Calculated properties

| crystal | symmetry | case | lab value | method | remark | result |
|---|---|---|---|---|---|---|
| O6 Ru1 Sn1 Sr2 | I4/m, No. 87 | - | - | TPSS | - | electronic density of states near the Fermi level (within about 0.4 eV) 0.326 states/eV per atom; spin polarisation of the electronic states near the Fermi level -93.69 %; largest on-site spin moment 1.394 μB |
| PdSe2 | Pa-3 | (001) surface, 12.4 Å film | - | PBEsol | - | mean nearest-neighbor separation 2.463 Å; film thickness (nucleus to nucleus) 10.82 Å; shortest interatomic distance 2.409 Å |
| γ-TiAl | P4/mmm | (101) surface, 9.2 Å film | - | MEAM (force field) | - | γ_surf 1.5 J/m^2 |
| BN | P-6m2 | sheet, 1 layer | - | HSE06 | - | E_vac − E_VBM 6.6 eV |
| Co2 Ni1 Si5 Ti1 | Imm2, No. 44 | - | - | PBEsol | - | a-axis lattice constant 3.781 Å; unit-cell parameter b 11.50 Å; cell parameter along the c axis 5.454 Å |
| Pb1 Se1 | - | (110) surface slab, approximately 9 Å thick, with Sn on the outermost Pb sites | - | LAK | - | E_vac − E_VBM 5.0 eV |
| Ga1 Sc5 Te2 Zr1 | Amm2, No. 38 | - | - | r²SCAN | - | mean interatomic distance between zirconium and its 11 nearest neighbouring atoms 3.123 Å |
| Co3Cu2 | C2/m | (001) surface, 3.9 Å film | - | PBEsol | - | net magnetization 1.0 Bohr magnetons per atom |
| Hf1 N1(10-10) surface | P63/mmc, No. 194 | 5.4 Å thin film | - | PBE | doubtful: it includes the strain energy of another functional's geometry | γ_surf 2.1 J/m^2 |
| rock-salt CdTe | Fm-3m | - | CdTe (zincblende, F-43m): density 5.854 g/cm³ | PBE | - | a-axis lattice constant 6.127 Å; crystallographic density Dx 6.931 g/cm³; mean nearest-neighbor separation 3.063 Å; shortest interatomic distance 3.063 Å |
| C1 Hf2 N2 Ti1(010) surface | Imm2, No. 44 | 6.8 Å thin film | - | r²SCAN | - | work function 2.7 eV |
| Ga1 In3 Se2 Te2 | Cm, No. 8 | isolated sheet, 1-layer slab | - | PBE+D3(BJ) | - | mean nearest-neighbor separation 2.650 Å; thickness t measured between outermost atomic centres 5.702 Å; a-axis lattice constant 4.097 Å; unit-cell parameter b 7.073 Å |
| Co2 Fe1 | Cmcm, No. 63 | - | - | vdW-DF-cx | - | net magnetization 1.7 Bohr magnetons per atom |
| Ga4 Ni1 Zn1(100) surface | C2/m, No. 12 | 10.0 Å thin film | - | PET-OMat-S (machine-learned potential) | - | γ_surf 0.6 J/m^2 |
| Al2 As1 Ga3 P4 | R3m, No. 160 | - | - | SevenNet-l3i5 (machine-learned potential) | - | lowest optical-branch frequency at the BZ center (negative for an imaginary mode) 49.50 cm⁻¹ |
| Li1 Mn1 S2 | R-3m, No. 166 | - | - | MACE-MPA-0 (machine-learned potential) | not the ground state | volume per atom 16 A^3/atom |